First-principles data

According to r2SCAN+DMFT at 600 K with no U on the anions and a fixed double counting, CuFe6Ga2Ge2Te6 (P-3m1, No. 164) (double counting: fixed, bands: r2scan, kelvin: 600, wavelength: 5000) has a paramagnet's gap in DMFT's optics of 0.0 eV, a reflectance at 5000 nm by DMFT of 70 %, an absorption coefficient at 5000 nm by DMFT of 14.7 per μm, a weight of the conductivity under 0.5 eV by DMFT, as a share of the bands' of 67 %, a solar absorptance of a flat surface by DMFT of 58 % and a daylight transmittance of a metal's 10 nm film by DMFT of 38 %.
According to r2SCAN+rVV10, Ag2MgSiSe4 (I-42m, No. 121) has an energy of formation of -0.6 eV per atom.